Calculations on MnCuSb$_2$ (space group No. 38) with r2SCAN yield an unscreened free-electron (Drude) plasma energy of 6.85 eV, a minimum principal-axis bare plasma energy ħω_p,min of 6.78 eV, a lowest plasmon energy of 16.08 eV, a negative of the ratio of the real to the imaginary part of the permittivity at 633 nm of 0.55, an opaque-surface solar absorptance α$_{sol}$ of 31 % and a visible light transmittance of a 10 nm film of 23 %. With r2SCAN, we obtain for Mg$_5$Ga$_2$Bi (space group No. 140) a modulus of rigidity of 8.9 GPa, a Young's modulus E of 24.3 GPa, a ν of 0.37, a crystallographic density D$_x$ of 4.36 g/cc, a K of 29.8 GPa and a universal anisotropy of 1.6.